Calculated properties

wurtzite AlN with Zn on 8.33% of the cation sites and Si on 8.33% of the cation sites, (0001) film at -3% biaxial strain, one quasi-random Al40Zn4Si4N48 cell by r2SCAN+rVV10 -> cell volume per cation 19.85 Å^3, lattice constant ratio (c/a) 1.685, average internal parameter u 0.3724, (σxx + σyy)/2 with z along the plane normal, tensile positive -16.0 GPa
substitutional Cl at a top-layer Si site of Ni/Si-terminated NiSi(010), axes b < a < c, Cl relaxes off the site by r2SCAN+rVV10 on rescaled rev-vdW-DF2 geometries (remark: the same calculation in rev-vdW-DF2 missed its lab check on pure metals) -> formation energy of substitutional Cl on the Si site relative to HCl(g) − 1/2 H2(g) and Si(s) -0.69 eV, segregation energy E_seg with respect to the same type of site at a depth of 5.0 Å (negative if this site is favoured) -3.92 eV
amorphous indium gallium zinc oxide (In:Ga:Zn = 1:1:2 in atomic ratio) with interstitial oxygen, at a site where it rests at charge 0 as a peroxide ion, with O bonded to Ga at 1.90 Å, In at 2.47 Å, and O bonded to Ga at 1.89 Å, Zn at 2.03 Å, Fermi level at the conduction band minimum, against ½O2 by HSE06 (relaxed in HSE06) (remark: a learned potential made the glass; not checked against measurements, and a related check on crystals missed; one site in one model) -> ΔEf (charge 0) 0.95 eV
SiH2N(CH3)2* → N(CH3)2* + SiH2* on the Si-terminated C49-TiSi2(021) surface (a < c < b) by harmonic transition-state theory on rev-vdW-DF2 (remark: this method missed its lab check on barriers; no saddle was found on the path) -> decadic logarithm of the forward rate coefficient in s⁻¹ at 200 °C 11.8, decadic logarithm of the forward rate coefficient in s⁻¹ at 300 °C 12.4, decadic logarithm of the forward rate coefficient in s⁻¹ at 400 °C 12.8, log10 of the backward rate constant in site⁻¹ s⁻¹ at 300 °C and unit coverages 9.5
free pair of neutral selenium and silver atoms, lowest electronic state found, relative to the separate atoms by scalar-relativistic Hartree-Fock (remark: not checked against measurements) -> interatomic potential energy U(r) at r = 1.3 Å 45.75 eV, interatomic potential energy U(r) at r = 1.4 Å 29.56 eV, interatomic potential energy U(r) at r = 1.5 Å 19.07 eV, interatomic potential energy U(r) at r = 1.6 Å 12.16 eV, interatomic potential energy U(r) at r = 1.8 Å 4.484 eV, interatomic potential energy U(r) at r = 2 Å 1.034 eV
the gas-phase reaction InMe2(SH) → InMe2 + SH by a collision-limit estimate on CCSD(T)//PBE0-D3(BJ) (remark: not checked against measurements) -> log10 of the upper-bound first-order rate constant (s⁻¹) in the high-pressure limit at 200 °C -19.1, log10 of the upper-bound first-order rate constant (s⁻¹) in the high-pressure limit at 300 °C -12.8, log10 of the upper-bound first-order rate constant (s⁻¹) in the high-pressure limit at 400 °C -8.3
Hf-substituted perovskite BaTiO3 (1 Hf on Ti sites per 8 formula units), stress-free, space group R3m, pseudocubic axes a ≤ b ≤ c by PBEsol on r2SCAN+rVV10 geometries (remark: not checked against measurements) -> average Born effective charge of Ba along the a axis 2.79 e, bb component of the Born effective charge tensor averaged over Ba sites 2.79 e, mean Born effective charge Z*cc of Ba 2.79 e, average Born effective charge of Ti along the a axis 6.02 e, bb component of the Born effective charge tensor averaged over Ti sites 6.02 e, mean Born effective charge Z*cc of Ti 6.02 e
cubic LiAl3 in Pm-3m, cubic, Al randomly substituted for Li, 5.8 per 100 lattice sites, or 23% of the Li sites, atoms at rest, averaged over directions by r2SCAN + Kubo-Greenwood on PBEsol geometries (remark: not checked against measurements) -> residual (zero-temperature) resistivity 8.4 μΩ-cm, specific residual resistivity of the defects ρ0/c 1.5 μΩ cm per % of sites
Sn-substituted perovskite BaTiO3 (6 Sn on Ti sites per 8 formula units), one quasi-random cell, stress-free, space group P4mm, pseudocubic axes a ≤ b ≤ c by PBEsol on r2SCAN+rVV10 geometries (remark: not checked against measurements) -> average Born effective charge of Ba along the a axis 2.77 e, bb component of the Born effective charge tensor averaged over Ba sites 2.77 e, mean Born effective charge Z*cc of Ba 2.80 e, average Born effective charge of Sn along the a axis 4.64 e, bb component of the Born effective charge tensor averaged over Sn sites 4.64 e, mean Born effective charge Z*cc of Sn 4.48 e
the gas-phase dissociative ionization e⁻ + TiF2(NMe2)2 → TiF2(NMe2) + NMe2⁺ + 2 e⁻ by B2GP-PLYP-D3(BJ)//ωB97X-D3(BJ) (remark: not checked against measurements; a ground state's spin is unsure; the ion is taken intact, though it has a lower isomer) -> 0 K thermochemical limit for the reaction 12.14 eV
orthorhombic zirconium monosilicide in Cmcm, orthorhombic, Zr randomly substituted for Si, 6.2 per 100 lattice sites, or 12% of the Si sites by LDA on PBEsol geometries -> density of states at the Fermi level 0.53 states/(eV atom)
gaseous RuCl, name: ruthenium monochloride by ωB97M-V//ωB97X-D3(BJ) -> spin multiplicity of the lowest electronic state 4
interstitial H in amorphous In-Ga-Zn oxide (In:Ga:Zn = 3:1:1), charge +1, as a hydroxyl whose O is bonded to In at 2.27 Å, In at 2.28 Å, In at 2.29 Å, with the next O 2.41 Å from H by r2SCAN meta-GGA (remark: a learned potential made the glass; this method's wavenumbers just missed their lab check) -> harmonic ν(O-H) 3726 cm-1, bond length d(O-H) 0.967 angstrom, Bader charge of the hydrogen atom 0.55 e
gas-phase dissociation Ti(NHMe)4 → Ti(NHMe)3 + NHMe by ωB97M-V//ωB97X-D3(BJ) (remark: not checked against measurements) -> dissociation energy at 0 K 3.36 eV
Co in P63/mmc, B trapped at a vacancy, ferromagnetic, vacancies in equilibrium, under 1 bar each of B2H6 and H2, if no compound forms by RPBE (remark: not checked against measurements) -> log10 of the equilibrium concentration of dissolved B in atoms per host atom at 100 °C -5.4
m-HfO2 (110) slab in vacuum (P21/c, 8 cation layers), with 1 HF taken up on each face per 38 Å² cell by r2SCAN+rVV10 (remark: not checked against measurements; sensitive to the arrangement of H; the k-mesh can miss a band edge) -> electron affinity from the bulk CBM, averaged over both surfaces 3.20 eV
reduced-density amorphous InGaZnO4 (ρ = 5.53 g cm⁻³), Ga atom (neighbours O at 1.81, 1.84, 1.89 and 1.91 Å; nearest metal Ga at 3.01 Å; 6.8 Å from the defect) at an O vacancy holding one H (charge 0; as H on metal; the missing O was bonded to 1 In and 2 Ga; nearest metals Ga at 1.6 Å, In at 2.1 Å, Ga at 2.4 Å, In at 3.5 Å and Zn at 3.5 Å) by HSE06 on r2SCAN geometries (remark: not checked against measurements; a learned potential made the glass; this method's Ga and In couplings were 30 to 70% too small in two measured radicals; the isotropic part lacks core polarization; this form is never the stable one in HSE06) -> a_iso for ⁶⁹Ga 34.7 MHz, smallest-magnitude principal value of the ⁶⁹Ga hyperfine tensor 31.6 MHz, principal value of A(⁶⁹Ga) with the second-largest magnitude 32.2 MHz, largest-magnitude principal component of the gallium-69 hyperfine interaction 40.2 MHz
La-doped HfO2/SiO2/Si(001), O atom (bonded to 2 Si at 1.59 to 1.60 Å with an angle of 147°; 3.1 Å into the amorphous SiO2 from the Si/SiO2 interface at the channel's lower face) in a stack by r2SCAN ΔSCF on HSE06 geometries (remark: atoms' shifts narrowly missed their lab check; one small model of the interface) -> O 1s binding energy minus its mean inside the amorphous SiO2 on the top side of the channel -0.18 eV
gas-phase abstraction Ni(dmap)2 + OH → Ni(CH3N(CH3)CH2CH(CH2)O)(dmap) + H2O, dmap: 1-dimethylamino-2-propoxide by ωB97M-V//ωB97X-D3(BJ) -> Eckart tunnelling factor κ at 100 °C for the highest TS 1, Eckart tunnelling factor κ at 200 °C for the highest TS 1, Eckart tunnelling factor κ at 300 °C for the highest TS 1, Eckart tunnelling factor κ at 400 °C for the highest TS 1
aqueous species Co(OH)(H2O)5²⁺, octahedral, singlet by ωB97M-V/SMD//B3LYP-D4 with no outer waters -> Wiberg index for the cobalt–hydroxide bond 0.62, lowest Co–OH2 Wiberg bond index 0.24, maximum Co–OH₂ Wiberg bond index 0.34
a-SiO2 with 4.1 surface OH sites per nm², band of the bend of OH bonded to Si (mixed with the antisymmetric Si-O stretch of OH bonded to Si; motion of the slab's own bonds; the 2nd highest in wavenumber of 4 such; one mode per cell) at the reacting site before the step O-H* + HfCl4 → O-HfCl3* + HCl, 1.5 nm² cell by r2SCAN+rVV10 (remark: such values missed their lab check in r2SCAN+rVV10; one small patch, and a learned potential made the glass) -> ω_harm 1034 cm-1
rutile tin(IV) oxide, nickel substituting for tin, charge 0, atom: O with 1 Ni at 1.93 Å and 2 Sn at 2.08 to 2.09 Å, 1.9 Å from the defect by PBEsol ΔSCF on r2SCAN geometries (remark: such values missed their lab check; less sure, as charge may have moved towards the hole) -> O 1s core-electron binding energy shift (ΔCEBE) relative to the pristine lattice -0.31 eV
single N-for-O substitution in amorphous-phase Ga2O3, at an O site originally bonded to Ga at 1.86 Å, Ga at 1.89 Å, Ga at 1.96 Å by DD-PBE0 (remark: a learned potential made the glass; not checked against measurements, and a related check on crystals missed; a single hole may be bound too weakly; one site in one model) -> donor ionization energy (0/+) 2.51 eV, transition level ε(-/0) measured down from the CBM 2.14 eV, transition level ε(0/+) measured from the VBM 2.37 eV, acceptor ionization energy (-/0) 2.74 eV
otherwise uncovered (10-10) surface of GaN, reaction NH2* → NH* + H* (decomposition of an adsorbed fragment; the group's H moves to a surface N atom that is three or more bonds from its site, and its N atom bonds to a surface Ga atom that is two bonds from its site) at two bonded surface atoms (Ga-NH2 and N-H), 1.32 nm² cell by rev-vdW-DF2//r2SCAN+rVV10 (remark: not checked against measurements) -> ΔE_rxn 0.24 eV
reaction Mo((CH3)3CN)2Cl2(g) + chd(g) → Mo(s) + C6H6(g) + 2 CH3C(CH3)NH(g) + C2H4(g) + 2 HCl(g), chd: 1,3-cyclohexadiene by ωB97M(2) with measured sublimation enthalpies (remark: the same calculation in ωB97M-V missed its lab check) -> enthalpy change of the reaction at 298 K 2.36 eV
clean Cu(111) surface, reaction Ru(EtCp)(dmpd) → C14H19Ru* + H* (by C-H scission; Ru(EtCp)(dmpd) = (2,4-dimethylpentadienyl)(ethylcyclopentadienyl)ruthenium), 0.88 nm² cell, gas at 10 Pa by transition-state theory on r2SCAN+rVV10 (remark: this method missed its lab check on sticking probabilities; crowded by its periodic images) -> Arrhenius activation energy at 250 °C, relative to the adsorbed state 0.92 eV, log10 A (s⁻¹), reaction from the adsorbed state, 250 °C 12.5, log10(k/s⁻¹) from the adsorbed state at 250 °C 3.7, common logarithm of the rate coefficient for the reverse process (per second) at 250 °C 4.5, log10 of the reaction probability per surface collision at 250 °C -3.1
self-trapped holes (a peroxide at charge +2) in amorphous In-Zn oxide (In:Zn = 2:1), on atoms within a few Å of an O site at the top of the valence band, originally bonded to Zn at 1.90 Å, Zn at 1.91 Å, Zn at 1.98 Å, Zn at 2.11 Å by HSE06 hybrid DFT (remark: a learned potential made the glass; not checked against measurements, and a related check on crystals missed; one site in one model) -> transition level ε(0/2+) measured down from the CBM 1.27 eV, transition level ε(0/2+) measured from the VBM 0.70 eV
single Mo adatom on Ta(110) with 0.25 ML Cu substituted into the top layer by r2SCAN+rVV10 (remark: this method missed its lab check on metal adatoms; the added element's arrangement is assumed) -> E_ads (vs. isolated atom, negative = bound) -4.715 eV
wurtzite Al0.75Sc0.25N doped with Zr (6.25% of cation sites), charge-compensated by cation vacancies (2.08% of cation sites), (0001) film at -1% biaxial strain, one quasi-random Al32Sc12Zr3N48 cell by r2SCAN+rVV10 (remark: this method missed its lab check) -> piezoelectric coupling coefficient kt^2 17.4 %
the aqueous conversion of [HfCl3(H2O)5]⁺ (dodecahedral, singlet) to [HfCl3(H2O)3]⁺ (octahedral, singlet), balanced by liquid water by LC-ωPBE-D3(BJ)/SMD//B3LYP-D4 with no outer waters (remark: not checked against measurements) -> standard ΔG at 25 °C -17.3 kJ/mol
rocksalt magnesium monoxide, phosphorus substituting for oxygen, charge +2, spin 1/2, about C2 symmetry, nucleus: Mg with 5 O at 1.93 to 2.18 Å and 1 P at 2.41 Å, 2.41 Å from the atom with the most spin, mean of 2 alike by HSE06 hybrid DFT (remark: this charge is never the stable one; the isotropic part lacks core polarization) -> A_iso(²⁵Mg) -9.11 MHz, anisotropic ²⁵Mg hyperfine coupling constant b (A∥ = a + 2b) -2.03 MHz
cubic InPdLi2 in F-43m, cubic by r2SCAN+SOC (remark: not checked against measurements) -> ρ₀λ product (constant mean free path approximation) 9.07 ×10⁻¹⁶ Ω m²